According to r²SCAN, C on O's site near the interface of amorphous SiO2 on amorphous InGaZnO4 (6.4 Å into the amorphous InGaZnO4 from interface 2) (remark: one site in one model; one charge is only metastable; the glass itself may hold the carrier; includes a wider rearrangement of the stack; an unsure charge correction; its depth differs with its charge; the same calculation in HSE06 missed its lab check) has a thermodynamic charge-state transition energy (+6/+4) measured from the valence band top of amorphous InGaZnO4 of 1.52 eV.

At the TASK level, magnesium substituting for gallium near the interface of amorphous HfO2 on amorphous InGaZnO4 (d_int = 3.1 Å (in a-InGaZnO4, from interface #1)) (remark: one site in one model; the glass itself may hold the carrier; includes a wider rearrangement of the stack; involves a charge at which the stack's own anions bond to each other; the same calculation in HSE06 missed its lab check) shows a thermodynamic charge-state transition energy (+1/-1) measured from the valence band top of amorphous InGaZnO4 of 0.64 eV.

At the TASK level, Zn on Al's site near the interface of amorphous Al2O3 on amorphous InGaZnO4 (4.9 Å into the amorphous Al2O3 from interface 2, at a site bonded to 5 O) (remark: one site in one model; the glass itself may hold the carrier; the same calculation in HSE06 missed its lab check) shows a thermodynamic charge-state transition energy (0/-1) measured from the valence band top of amorphous InGaZnO4 of 0.33 eV.